- gas-phase reaction ZrF2(OH)2 → ZrF2(OH) + OH: a collision-limit estimate on PBE0-D3(BJ) (remark: not checked against measurements) log10 of an upper bound on the high-pressure rate constant in s⁻¹ (200 °C) -39.7, log10 of an upper bound on the high-pressure rate constant in s⁻¹ (300 °C) -29.8, log10 of an upper bound on the high-pressure rate constant in s⁻¹ (400 °C) -22.9
- gas-phase reaction SbH2(OEt) → SbH2 + OEt: a collision-limit estimate on r²SCAN-D4//PBE0-D3(BJ) (remark: not checked against measurements) log10 of an upper bound on the high-pressure rate constant in s⁻¹ (200 °C) -8.3, log10 of an upper bound on the high-pressure rate constant in s⁻¹ (300 °C) -3.5, log10 of an upper bound on the high-pressure rate constant in s⁻¹ (400 °C) -0.2
- the gas-phase reaction GaCl(NH2)2 → Ga(NH2)2 + Cl: a collision-limit estimate on ωB97M-V//PBE0-D3(BJ) (remark: not checked against measurements) log10 of an upper bound on the high-pressure rate constant in s⁻¹ (200 °C) -32.5, log10 of an upper bound on the high-pressure rate constant in s⁻¹ (300 °C) -23.9, log10 of an upper bound on the high-pressure rate constant in s⁻¹ (400 °C) -17.9
- gas-phase reaction [GaH2(SMe)]2 → 2 GaH2(SMe): a collision-limit estimate on PBE0-D3(BJ) (remark: not checked against measurements) log10 of an upper bound on the high-pressure rate constant in s⁻¹ (200 °C) 2.5, log10 of an upper bound on the high-pressure rate constant in s⁻¹ (300 °C) 5.4, log10 of an upper bound on the high-pressure rate constant in s⁻¹ (400 °C) 7.4
- the gas-phase reaction Mo(MeCp)(CO)2(NO) → Mo(MeCp)(CO)2 + NO: a collision-limit estimate on r²SCAN-D4//PBE0-D3(BJ) (remark: not checked against measurements; a ground state's spin is unsure) log10 of an upper bound on the high-pressure rate constant in s⁻¹ (200 °C) -21.8, log10 of an upper bound on the high-pressure rate constant in s⁻¹ (300 °C) -14.6, log10 of an upper bound on the high-pressure rate constant in s⁻¹ (400 °C) -9.6
- gas-phase reaction [BaMe2]2 → 2 BaMe2: a collision-limit estimate on ωB97M(2)//PBE0-D3(BJ) (remark: not checked against measurements) log10 of an upper bound on the high-pressure rate constant in s⁻¹ (200 °C) -2.7, log10 of an upper bound on the high-pressure rate constant in s⁻¹ (300 °C) 1.2, log10 of an upper bound on the high-pressure rate constant in s⁻¹ (400 °C) 3.9
- gas-phase reaction SnMe3(NSi2H6) → SnMe3 + NSi2H6, NSi2H6: disilylamido: a collision-limit estimate on r²SCAN-D4//PBE0-D3(BJ) (remark: not checked against measurements) log10 of an upper bound on the high-pressure rate constant in s⁻¹ (200 °C) -17.8, log10 of an upper bound on the high-pressure rate constant in s⁻¹ (300 °C) -11.4, log10 of an upper bound on the high-pressure rate constant in s⁻¹ (400 °C) -6.8
- the gas-phase reaction CdMe → Cd + Me: a collision-limit estimate on ωB97M(2)//PBE0-D3(BJ) (remark: not checked against measurements) log10 of an upper bound on the high-pressure rate constant in s⁻¹ (200 °C) 9.9, log10 of an upper bound on the high-pressure rate constant in s⁻¹ (300 °C) 10.8, log10 of an upper bound on the high-pressure rate constant in s⁻¹ (400 °C) 11.5